Simulation summary

CsRbK$_2$Na$_4$Se$_4$ (I4mm, no. 107) was studied in DFT (r2SCAN), where its CBM effective mass equals 0.27 m_0.
A neutral vacancy on the Sn sublattice (V$_{Sn}$) (4-fold site) in Ba$_2$ScPd$_4$Sn$_3$ (P$\bar{4}$m2, no. 115) (30-atom supercell, elemental reference states) was studied in DFT (r2SCAN), where its energy of formation equals 3.11 eV.
Within r2SCAN+D3(BJ)-ATM, Ti$_2$GeO$_6$ (001) (P4$_2$/mnm, no. 136) (17.6-Å-thick slab) is found to have a surface formation energy of 2.21 J m-2.
Within DFT (r2SCAN), neutral interstitial H (H$_{i}$) in In$_5$GaN$_6$ (P2, no. 3) (24-atom supercell, elemental reference states) is found to have an energy of formation of 1.09 eV.
Within DFT-PBEsol, RbO$_8$ (100) (C2/m, no. 12) (14.0-Å-thick slab) is found to have a work function Φ of 4.72 eV.
Within Hartree-Fock, a neutral vacancy on the Ba sublattice (V$_{Ba}$) (site 1 of 2) in Ba$_2$F$_2$BrI (P4mm, no. 99) (24 atoms per supercell) is found to have a total magnetization of the cell of 2 μ_B and a highest spin magnetic moment among all atomic sites of 1.419 μ_B.
Within DFT (r2SCAN), ordered Fe3Al0.5Ga0.5Si2 (P6/mmm) is found to have an elastic stiffness coefficient c$_{13}$ of 54.78 GPa, an elastic stiffness coefficient c$_{33}$ of 311.2 GPa, an elastic stiffness coefficient c$_{44}$ of 76.77 GPa, a maximum zone-centre vibrational frequency of the computational cell of 455.1 cm⁻¹, a highest spin magnetic moment among all atomic sites of 1.899 μ_B and a μ$_{orb}$ of the most magnetic element of 0.047 μ_B.
Within DFT (r2SCAN), CoNiSi$_4$ (100) (Pmmn, no. 59) (7.5-Å-thick slab) is found to have an electronic density of states near the Fermi level (within about 0.2 eV) of 0.397 states/eV per atom.